| formula | case | functional | remark | basal-plane static dielectric constant at fixed strain | static dielectric constant along c at fixed strain |
|---|---|---|---|---|---|
| wurtzite-type GaN with zinc substituted on 25% and germanium on 25% of the cation sites | 0 GPa, Ga$_{24}$Zn$_{12}$Ge$_{12}$N$_{48}$ quasirandom supercell, single configuration | r2SCAN+rVV10 | not checked against measurements | 10.44 | 11.29 |